Simulation summary

CrCoIr2 (No. 25) by r2SCAN → heat of formation -0.07 eV per atom
Mg5VO6 (No. 10) by r2SCAN+U → heat of formation -2.89 eV per atom
LiNbO3-type ZnSnO3 (R3c) by r2SCAN → heat of formation -1.74 eV per atom
Rb2NaAlO3 (P-1) by r2SCAN+rVV10 → heat of formation -2.17 eV per atom
Mn3Ga4Ge2 (C2) by r2SCAN → heat of formation -0.04 eV per atom
MnFe3Al4 (No. 123), no spin by r2SCAN → heat of formation -0.01 eV per atom
hexagonal Mg2Ni (No. 180) by r2SCAN → heat of formation -0.12 eV per atom; vs experimental value: formation enthalpy = -12.4 kcal/mol (hexagonal, 298 K)
DyZn (Pm-3m) by r2SCAN → heat of formation -0.40 eV per atom